{"formula": "Sc₄ZnS₂", "sg": "Cmcm", "xc": "r²SCAN", "remark": "metallic, and in good metals electrons carry most of the heat", "B/G ratio": 1.92, "longitudinal wave speed cL [km s⁻¹]": 6.30, "transverse wave speed cT [km s⁻¹]": 3.49, "average speed of sound [km s⁻¹]": 3.89, "T_Debye [K]": 430, "κph,min [W m-1 K-1]": 1.0}
{"formula": "CoMn₃N₄", "sg": "I4̄2m", "xc": "r²SCAN", "remark": "metallic, and in good metals electrons carry most of the heat", "B/G ratio": 3.71, "longitudinal wave speed cL [km s⁻¹]": 6.40, "transverse wave speed cT [km s⁻¹]": 2.85, "average speed of sound [km s⁻¹]": 3.21, "T_Debye [K]": 432, "κph,min [W m-1 K-1]": 1.4}
{"formula": "ErZnAl", "sg": "P6₃/mmc", "xc": "r²SCAN", "remark": "metallic, and in good metals electrons carry most of the heat", "B/G ratio": 1.30, "longitudinal wave speed cL [km s⁻¹]": 4.71, "transverse wave speed cT [km s⁻¹]": 2.90, "average speed of sound [km s⁻¹]": 3.20, "T_Debye [K]": 352, "κph,min [W m-1 K-1]": 0.80}
{"formula": "CaAg₂S₂", "sg": "P3̄m1", "xc": "r²SCAN", "B/G ratio": 2.28, "longitudinal wave speed cL [km s⁻¹]": 4.51, "transverse wave speed cT [km s⁻¹]": 2.37, "average speed of sound [km s⁻¹]": 2.65, "T_Debye [K]": 288, "κph,min [W m-1 K-1]": 0.68}
{"formula": "CeAuBi₂", "sg": "P4/nmm", "xc": "r2SCAN+rVV10", "remark": "metallic, and in good metals electrons carry most of the heat", "B/G ratio": 2.42, "longitudinal wave speed cL [km s⁻¹]": 2.94, "transverse wave speed cT [km s⁻¹]": 1.52, "average speed of sound [km s⁻¹]": 1.70, "T_Debye [K]": 169, "κph,min [W m-1 K-1]": 0.37}
{"formula": "La₂MgBi₄", "sg": "P4̄m2", "xc": "r2SCAN+rVV10", "remark": "metallic, and in good metals electrons carry most of the heat", "B/G ratio": 1.96, "longitudinal wave speed cL [km s⁻¹]": 3.12, "transverse wave speed cT [km s⁻¹]": 1.72, "average speed of sound [km s⁻¹]": 1.92, "T_Debye [K]": 179, "κph,min [W m-1 K-1]": 0.36}
{"formula": "Ba₄Ir₆O₁₉", "sg": "I23", "xc": "r²SCAN", "B/G ratio": 2.51, "longitudinal wave speed cL [km s⁻¹]": 4.84, "transverse wave speed cT [km s⁻¹]": 2.47, "average speed of sound [km s⁻¹]": 2.77, "T_Debye [K]": 338, "κph,min [W m-1 K-1]": 0.92}
{"formula": "YZr₂Ga₆", "sg": "P6/mmm", "xc": "r²SCAN", "remark": "metallic, and in good metals electrons carry most of the heat", "B/G ratio": 1.46, "longitudinal wave speed cL [km s⁻¹]": 5.40, "transverse wave speed cT [km s⁻¹]": 3.23, "average speed of sound [km s⁻¹]": 3.57, "T_Debye [K]": 401, "κph,min [W m-1 K-1]": 0.94}